Computed values

Sc$_{4}$PdInAl$_{2}$ (R-3m, rhombohedral) | r2SCAN meta-GGA | states at the Fermi level 0.50 per eV per atom